Calculated properties

Calculations on a freestanding 0.42-nm-thick (10-11)-oriented thin film of Re (P63/mmc) (4 atomic layers thick, outermost Re layer on each side 0.35 Å from the subsurface layer before relaxation) with PBEsol on rescaled r²SCAN geometries (remark: this method missed its lab check on elements' work functions) yield a work function of 4.92 eV.
Calculations on a free-standing 2.9 nm thick (110) film of Mo (Im-3m) (13 atomic layers, with 7.1 F atoms/nm² adsorbed in an ordered layer on the top face) with PBEsol on rescaled r²SCAN geometries (remark: this method missed its lab check on elements' work functions) yield a work function Φ averaged over both faces of 4.91 eV.
With RPBE on rescaled r²SCAN geometries, we obtain for a free-standing 0.57 nm diameter [100] nanowire of W2N (I41/amd) (9 atoms per repeat, as W6N3) (remark: this method missed its lab check on elements' work functions; partly reconstructed from the ideal cut) a work function of 3.97 eV.
With r²SCAN, we obtain for a freestanding [110]-oriented nanowire, 0.97 nm in diameter, of Al3Hf (I4/mmm) (Al3Ti-type (D022), 24 atoms per axial period, composition Al18Hf6) (remark: this method missed its lab check on elements' work functions) a work function of 4.02 eV.
Calculations on a freestanding 2.32-nm-thick (0001)-oriented thin film of VSi2 (P6222) (number of atomic layers N = 11) with PBEsol on rescaled r²SCAN geometries (remark: this method missed its lab check on elements' work functions) yield a work function of 4.16 eV.
Calculations on N adatom overlayer on Si/Ti-terminated Ti5Si3(0001) (surface cell area 1.44 nm²) with rev-vdW-DF2 (remark: the surface itself rearranges; the program warned about an electronic state) yield a Φ(θ = 6.3 nm⁻²) of 5.12 eV, an average QTAIM (Bader) charge per adsorbate at 6.3 nm⁻² of -1.69 e, a Φ(θ = 9.0 nm⁻²) of 5.35 eV, an average QTAIM (Bader) charge per adsorbate at 9.0 nm⁻² of -1.75 e, a Φ(θ = 12.5 nm⁻²) of 5.16 eV and an average QTAIM (Bader) charge per adsorbate at 12.5 nm⁻² of -1.81 e.
Calculations on the clean Ta(110) surface after uptake of 19.6 Cl atoms/nm² (0.92 nm² surface cell) with RPBE//r²SCAN+rVV10 (remark: a rebuilt layer, which a real surface needn't reach; r2SCAN+rVV10 missed its lab check on level shifts) yield a work function Φ of 4.78 eV and a change in work function from the unmodified surface of 0.15 eV.
With r²SCAN, we obtain for a free-standing 0.45 nm diameter [001] nanowire of Pt2Si (I4/mmm) (6 atoms per repeat, as Pt4Si2) (remark: this method missed its lab check on elements' work functions; partly reconstructed from the ideal cut; counted from a Fermi level inside its gap) a work function of 4.52 eV.
With RPBE//r²SCAN+rVV10, we obtain for the clean Rh(111) surface after uptake of 1.3 S atoms/nm² (0.75 nm² surface cell) (remark: r2SCAN+rVV10 missed its lab check on level shifts; r2SCAN+rVV10's magnetism here may be an artefact) a work function Φ of 5.01 eV and a change in work function from the unmodified surface of 0.03 eV.
Calculations on the clean Pd(111) surface after uptake of 1.3 O atoms/nm² (0.79 nm² surface cell) with rev-vdW-DF2//r²SCAN+rVV10 (remark: its electronic state is in doubt; r2SCAN+rVV10 missed its lab check on level shifts; r2SCAN+rVV10's magnetism here may be an artefact) yield a work function Φ of 5.65 eV and a change in work function from the unmodified surface of 0.15 eV.
Calculations on a free-standing 1.69 nm diameter [100] nanowire of RhSi (P213) (82 atoms per repeat, as Rh41Si41) with PBEsol on rescaled r²SCAN geometries (remark: this method missed its lab check on elements' work functions; partly reconstructed from the ideal cut) yield a work function of 4.73 eV.
Calculations on a freestanding 1.04-nm-thick (111)-oriented thin film of AuAl2 (Fm-3m) (9 atomic planes, both surfaces ending in Al 0.87 Å above the adjacent Au plane as cut) with RPBE on rescaled r²SCAN geometries (remark: this method missed its lab check on elements' work functions) yield a work function of 4.05 eV.
With rev-vdW-DF2, we obtain for CO adlayer on Al-terminated D0_23 ZrAl3(110) (surface cell area 1.47 nm²) a Φ(θ = 8.2 nm⁻²) of 5.01 eV, an average QTAIM (Bader) charge per adsorbate at 8.2 nm⁻² of -0.62 e, a Φ(θ = 10.2 nm⁻²) of 5.09 eV, an average QTAIM (Bader) charge per adsorbate at 10.2 nm⁻² of -0.60 e, a Φ(θ = 12.2 nm⁻²) of 5.46 eV and an average QTAIM (Bader) charge per adsorbate at 12.2 nm⁻² of -0.65 e.
Calculations on a free-standing 1.08 nm diameter [2-1-10] nanowire of Ni2Al3 (P-3m1) (27 atoms per repeat, as Al16Ni11) with PBEsol on rescaled r²SCAN geometries (remark: this method missed its lab check on elements' work functions) yield a work function of 4.19 eV.
With RPBE on rescaled r²SCAN geometries, we obtain for a free-standing 0.22 nm thick (100) film of TaC (Fm-3m) (1 atomic layer) (remark: this method missed its lab check on elements' work functions) a work function of 4.45 eV.
Calculations on a free-standing 0.66 nm thick (110) film of Os2Al3 (I4/mmm) (3 atomic layers) with RPBE on rescaled r²SCAN geometries (remark: this method missed its lab check on elements' work functions) yield a work function of 4.64 eV.